First-principles data

At the HSE06 level, MoW2Se3Te3 in P3m1 (remark: doubtful: it includes the strain energy of another functional's geometry) shows a formation energy of -0.15 eV per atom.

According to r2SCAN+D3(BJ)-ATM+SOC, Ta2Sn2S7Se in P3m1 has a formation energy of -0.84 eV per atom.

At the SevenNet-l3i5 (machine-learned potential) level, VNiGe in Pnma shows a formation energy of -0.36 eV per atom.

According to TPSS, SrMg5P4 in P-3m1 (remark: doubtful: it includes the strain energy of another functional's geometry) has a formation energy of -0.89 eV per atom.

At the r²SCAN level, MgHg4SeTe4 in Imm2 shows a formation energy of -0.36 eV per atom.

At the r2SCAN+rVV10 level, Ga2Sb4N3P3 in P3m1 (remark: doubtful: it includes the strain energy of another functional's geometry) shows a formation energy of 0.24 eV per atom.

According to SevenNet-0 (machine-learned potential), Fe7Pt in I4/mmm has a formation energy of -0.09 eV per atom.

According to SevenNet-l3i5 (machine-learned potential), Cu2ZnPbSe3Te in Cm has a formation energy of -0.29 eV per atom.

At the LDA level, HfCuGeSi in P4/nmm (remark: doubtful: it includes the strain energy of another functional's geometry) shows a formation energy of -0.52 eV per atom.

According to r²SCAN, Sb5GaP5As in Pmm2 has a formation energy of 0.28 eV per atom.

At the r2SCAN+SOC level, MgCd3ZnS3Se2 in P1 (P1 order with 45% unlike pairs) (remark: doubtful: it includes the strain energy of another functional's geometry) shows a formation energy of -0.97 eV per atom.

According to LDA, PdAg2CuIn2 in P3m1 (remark: doubtful: it includes the strain energy of another functional's geometry) has a formation energy of -0.12 eV per atom.

At the rVV10 level, C6H9BF3NO in P2_1/c shows a formation energy of -0.80 eV per atom.

According to LDA, Cd3PbS2Te2 in Pm has a formation energy of -0.36 eV per atom.

According to r²SCAN, Rb2LiAsF6 in Fm-3m has a formation energy of -2.71 eV per atom.

At the SevenNet-l3i5 (machine-learned potential) level, Nb6InSn in Pm-3 shows a formation energy of -0.09 eV per atom.

At the r²SCAN level, Y3CoZn2 in P4/mmm shows a formation energy of -0.33 eV per atom.

According to r²SCAN, Mg4Sn3GeAs8 in P1 has a formation energy of -0.40 eV per atom.

According to LDA, Ir3SiO8 in Immm (remark: doubtful: it includes the strain energy of another functional's geometry) has a formation energy of -1.65 eV per atom.

At the vdW-DF-C09 level, CaTiF6 in Fm-3m shows a formation energy of -3.82 eV per atom.

At the PET-OMAD-S (machine-learned potential) level, MgCdZn4S6 in P3m1 shows a formation energy of -0.87 eV per atom.

According to HSE06, Li2UO4 in Cmmm has a formation energy of -2.77 eV per atom. Experiment gives Li2UO4 (Pnma) a formation enthalpy of -1967.4 kJ/mol (298.15 K, solution calorimetry).

According to PBEsol, Ag4AlGaB2S8 in C2 has a formation energy of -0.47 eV per atom.

At the PBEsol level, Nb2CoIrPt8 in P-4m2 (remark: doubtful) shows a formation energy of -0.03 eV per atom.

According to r²SCAN, Pd2Ge3 in P6_3/mmc has a formation energy of -0.22 eV per atom.

At the PBEsol level, Ti2Pd2GaSb in Ama2 (remark: doubtful: it relaxed to a cell whose proportions differ from the given one's by over 8%) shows a formation energy of -0.62 eV per atom.

At the r2SCAN+D3(BJ) level, C4N5S3 in P-1 shows a formation energy of 0.30 eV per atom.

According to r²SCAN, NaBiW2S8 in C2/m has a formation energy of -0.53 eV per atom.

At the PBEsol level, Mg6S5Se in R3m shows a formation energy of -1.38 eV per atom.

At the r²SCAN level, BaSr4Ca4 in I4/mmm shows a formation energy of 0.02 eV per atom.

According to MS0, Ba3Lu2Se6 in I4/mmm has a formation energy of -2.05 eV per atom.

According to PBEsol, BiAuF6 in Fm-3m has a formation energy of -1.61 eV per atom.